With r2SCAN+U, we obtain for La2NiO4 in Cmce an electron density-of-states effective mass of 1.0 m_e, a Nc at 300 K of 2.7e+19 cm^-3, a ΔE to next CB (same spin) of 0.65 eV, an effective mass of a hole (m*h) of 1.1 m_e, an effective hole mass for density of states calculations of 2.3 m_e and a 300 K effective density of valence-band states NV of 8.5e+19 cm^-3.